Computed values

r²SCAN run on Al₃Sc (Pm-3m, #221), N trapped at a vacancy of Sc, N with 4 Al and 1 Sc neighbors (remark: rough, from a coarse k-mesh) finished: relaxation volume = -3.9 Å3
DFT-LDA run on yttrium-doped Hf₀.₅Zr₀.₅O₂ in the polar Pca2_1 phase, Y on 6.25% of cation sites with compensating V_O on 1.56% of O sites, (001) film biaxially strained by -2%, one Hf₁₅Zr₁₅Y₂O₆₃ SQS, P reversal in 32 f.u., lowest path found, path unconstrained (remark: not checked against measurements; the path passes a structure below both polar states) finished: switching barrier Eb = 31.2 meV per formula unit
HSE run on 4H-CSi, complex formed by a F atom occupying a C lattice site and a B atom occupying a C lattice site, 4H polytype, charge +1, spin 1/2, on the quasi-cubic site of C and the quasi-cubic site of C, about C1 symmetry, nucleus: B with 4 Si at 1.87 to 1.96 Å, part of the defect, 4.9 Å from the atom with the most spin (remark: this charge is never the stable one; in a test radical the isotropic part was over 25% off the all-electron value) finished: a_iso(¹¹B) = -1.24 MHz, A_dip(¹¹B) (A∥ = A_iso + 2A_dip) = 1.37 MHz
r2SCAN ΔSCF on r2SCAN+rVV10 geometries run on bare (111)-oriented copper surface, surface Cu atom (bonded to 9 Cu, and to N of the adsorbate; 0.1 Å above the adsorbate-free surface's top heavy atom; one of 2 alike) beside intact adsorbed NH2, coverage = 1.14/nm2 finished: binding energy Eb of the copper 2p3/2 level with respect to the Fermi energy after calibration to one experimental line = 932.50 eV, copper 2p3/2 core-electron binding energy shift (ΔCEBE) from the same level in the substrate = -0.31 eV, initial-state contribution to the Cu 2p3/2 core-level shift relative to the substrate peak = -0.12 eV, Cu 2p3/2 XPS shift due to final-state effects, measured from the substrate's own peak = -0.19 eV